SG4 run on Ir3Al (No. 140) finished: volume = 13.9 Å³ per atom
vdW-DF-C09 run on Y4CuAuZn2 (Pmm2) finished: volume = 21.1 Å³ per atom